Computed values

We ran r²SCAN+U on vanadium dioxide [C2/c] and found that its bulk/shear modulus ratio is 1.80, its longitudinal sound velocity is 7.30 km s⁻¹, its transverse elastic wave velocity vt is 4.13 km s⁻¹, its mean sound velocity vm is 4.59 km s⁻¹, its Debye temperature TD is 609 K and its κph,min is 1.7 W/(m K). As measured, VO2 (phase not stated) has a Debye temperature of 750 K (150 to 300 K, calorimetric, heat capacity).
We ran r²SCAN+U on thallium cobalt trichloride [P6_3/mmc] and found that its cell volume per atom is 24.8 Å^3/atom.
When LiO16Rb3Ti7 [P1] is calculated with r²SCAN, the energy above the convex hull is 0.0 meV/atom, the crystal binding energy relative to isolated atoms is 6.14 eV atom⁻¹ and the volumetric mass density is 3.88 g/cm³.
When Br6NaSbSn [P4_2nm] is calculated with r²SCAN+rVV10, the energy above the convex hull is 48 meV/atom, the crystal binding energy relative to isolated atoms is 2.73 eV atom⁻¹, the volumetric mass density is 4.09 g/cm³ and the formation energy per atom including spin-orbit coupling is -0.915 eV atom⁻¹.
We ran r²SCAN on BaPtO3 [P63mc] and found that its shear modulus G is 27.7 GPa, its modulus of elasticity is 73.6 GPa, its Poisson ratio is 0.33, its volumetric mass density is 8.07 g/cm³, its inverse volume compressibility is 68.5 GPa and its universal anisotropic index is 4.4.
We ran r²SCAN shifted to the HSE06 gap + spin-orbit coupling on Bi2Rb3S6Y [C2/m] and found that its refractive index in the long-wavelength limit is 2.59, its electronic part of the relative permittivity (εel) is 6.71, its real part of the complex refractive index at 589 nm is 2.96, its birefringence Δn at long wavelengths is 0.248, its optical birefringence at 589 nm is 0.420 and its direct optical absorption onset E_onset at 1 μm⁻¹ is 2.44 eV.
When P3S2SnY6 [C2/m] is calculated with r²SCAN, the g(EF) is 0.26 per eV per atom.
We ran r²SCAN on Ca2O8Pd3 [C2/m] and found that its bulk/shear modulus ratio is 2.74, its longitudinal sound velocity is 6.01 km s⁻¹, its transverse elastic wave velocity vt is 2.98 km s⁻¹, its mean sound velocity vm is 3.34 km s⁻¹, its Debye temperature TD is 426 K and its κph,min is 1.2 W/(m K).
When AgAsBa4I2 [P2/m] is calculated with HSE, the calculated bandgap is 0.00 eV.
We ran r²SCAN on Ga2NSr6 [P2_1/c] and found that its shear modulus G is 14.2 GPa, its modulus of elasticity is 34.8 GPa, its Poisson ratio is 0.22, its volumetric mass density is 3.68 g/cm³, its inverse volume compressibility is 19.8 GPa and its universal anisotropic index is 0.99.
When Cl6KScSr [P-31c] is calculated with r²SCAN+rVV10, the energy above the convex hull is 33 meV/atom, the crystal binding energy relative to isolated atoms is 4.25 eV atom⁻¹ and the volumetric mass density is 2.36 g/cm³.
We ran r²SCAN on HfNb3O6 [R-3] and found that its n(Hf 5d) per atom summed over filled states is 1.7, its mean energy of the filled hafnium 5d states measured from the valence band edge is -5.93 eV, its n(Nb 4d) per atom summed over filled states is 3.3, its mean energy of the filled niobium 4d states measured from the valence band edge is -2.88 eV, its n(O 2p) per atom summed over filled states is 4.9 and its mean energy of the filled oxygen 2p states measured from the valence band edge is -5.10 eV.